Simulation summary

## strontium niobium oxide (Sr₅Nb₄O₁₅) (space group P3̄m1)
PET-OMAD-S (machine-learned potential) results
bulk modulus K: 124 GPa

## intermetallic Ti₆Ru₅Ir (space group Immm), scandium substituting for titanium (next to 2 Ir and 6 Ru), 1 out of 12
PET-OMat-S (machine-learned potential) results
substitution energy: 0.04 eV